DFT results

[r²SCAN+rVV10] SiO₂(101) (α-cristobalite, 4.9 single silanols/nm²), reaction O-Al(iBu)2* + NH3 → O-Al(iBu)(NH2)* + isobutane (co-reactant's ligand exchange; following O-H* + Al(iBu)3 → O-Al(iBu)2* + isobutane; the grafted Al is bonded to one O and one OH of the surface), in-plane supercell area of 1.63 nm²: lower bound on the magnitude of the unstable-mode frequency at the transition state = 946 1/cm